First-principles data

Crystal, Space group, System, Functional, Lowest zone-centre optic phonon wavenumber calculated with PBEsol (negative when imaginary) [cm^-1], PBEsol wavenumber of the highest mode at q = 0 with no LO-TO correction [cm^-1], PBEsol-calculated frequency of the lowest-lying cell-doubling phonon (negative for an unstable mode) [cm^-1], "Most negative phonon frequency (PBEsol, 0 if no imaginary modes) [cm^-1]", Maximum lattice vibrational frequency at the PBEsol level [cm^-1]
BaPd3Hg2, P6/mmm, element: Ba, "PBEsol, harmonic", -13, 195, -13, -13, 204